Calculated properties

DFT-r2SCAN run on Cs₂MgGeCl₆ [Amm2] finished: atomic volume = 28.6 Å³ per atom
DFT-HSE06 run on KNb13O33 [P1] finished: calculated energy gap = 3.49 eV
DFT-r2SCAN run on Mg5O4Te [Cmcm], (010) surface finished: E_surf = 0.04 J/m2
DFT-HSE06 run on LiInSeS [C2/m] finished: calculated Eg^dir = 2.57 eV
DFT-r2SCAN run on AgNb₂O₆ [Pbcn], (100) slab, on: anion finished: H adsorption energy at an anion site = -2.00 eV
r²SCAN+U run on ZnFe7Si4O16 [Pc] finished: atomic volume = 11.0 Å³ per atom
DD-r²SCANH with spin-orbit coupling run on TiAs₂O₇ (titanium pyroarsenate) [C2/c] finished: calculated energy gap = 5.67 eV
DFT-r2SCAN run on MgPd2Cu [P4/mmm] finished: E_f = -0.48 eV per atom
DFT-r2SCAN run on Ti4GaC3 [P63/mmc] finished: magnetic moment per atom = 0.00 μB/atom
DFT-r2SCAN run on V₈MnAl [P4/m] (remark: the magnetic order is undecided) finished: magnetic moment per atom = 0.25 μB/atom
r²SCAN+U run on Cu₃Ta₇O₁₉ [P6₃/m] (remark: with most of the surface rearranged) finished: mean specific surface energy of the Wulff polyhedron = 1.31 J/m2, flatness of the equilibrium crystal shape = 1, degree of elongation of the equilibrium particle shape = 1.28, formation energy of a 5 nm nanoparticle = -2.657 eV per atom
DFT-r2SCAN run on dhcp Al [P63/mmc] finished: mean specific surface energy of the Wulff polyhedron = 0.97 J/m2, area fraction of the dominant facet family in the Wulff shape = 49 %, flatness of the equilibrium crystal shape = 1, degree of elongation of the equilibrium particle shape = 1, Wadell sphericity of the Wulff polyhedron = 0.93, formation energy of a 5 nm nanoparticle = 0.140 eV per atom; vs expt.: Al (Fm-3m): mean surface energy = 0.98 J/m² (solid-vapor surface)